Task: estimate the PBEsol result for C1 Ge1 Si2 (#31) (+1.5% biaxial strain in the (001) plane, other dimensions held) (remark: doubtful).
Answer: strain energy 6.146 meV/atom

Q: What does PET-OMat-S (machine-learned potential) give for Mo1 O9 W2 (#65) (-1.5% biaxial strain in the (001) plane)?
A: The strain energy is 9.621 meV/atom and the average in-plane stress (σ_xx + σ_yy)/2 (tensile > 0) is -6.818 GPa.

Q: What does PET-MAD-S 1.6 (machine-learned potential) give for Ga2AlSbAs2 (Cm) (+2% biaxial strain in the (001) plane)?
A: The strain energy is 6.423 meV/atom and the average in-plane stress (σ_xx + σ_yy)/2 (tensile > 0) is 2.083 GPa.

Task: estimate the PBE result for FeSi-type RuSi (-0.75% biaxial strain in the (110) plane).
Answer: strain energy 1.930 meV/atom and average in-plane stress (σ_xx + σ_yy)/2 (tensile > 0) -3.116 GPa

Q: What does SevenNet-l3i5 (machine-learned potential) give for SnPbZr2O6 (Pmm2) (-0.75% uniaxial strain along [010])?
A: The strain energy is 0.379 meV/atom and the uniaxial stress (tension positive) is -1.053 GPa.

Task: estimate the rigid-ion Morse (force field) result for Mg1 O2 Zn1 (#166) (-1.6% biaxial strain in the (0001) plane).
Answer: strain energy 5.744 meV/atom and average in-plane stress (σ_xx + σ_yy)/2 (tensile > 0) -6.353 GPa

Task: estimate the PBEsol result for Cl4 Cs2 Hg1 (#4) (+0.8% biaxial strain in the (010) plane).
Answer: strain energy 0.154 meV/atom and average in-plane stress (σ_xx + σ_yy)/2 (tensile > 0) 0.152 GPa

Q: What does MACE-MPA-0 (machine-learned potential) give for Ir1 Pd2 Rh1 (#12) (-3% uniaxial strain along [001])?
A: The strain energy is 13.24 meV/atom and the uniaxial stress (tension positive) is -9.638 GPa.